Computed values

1. isolated neutral Ar–Ti diatomic system, lowest potential curve found, separated-atom asymptote set to zero: scalar-relativistic LDA (remark: not checked against measurements) interaction energy at a separation of 0.2 Å 7667.5 eV, interaction energy at a separation of 0.25 Å 4919.0 eV, interaction energy at a separation of 0.3 Å 3241.4 eV, interaction energy at a separation of 0.35 Å 2216.1 eV, interaction energy at a separation of 0.4 Å 1571.6 eV, interaction energy at a separation of 0.45 Å 1142.9 eV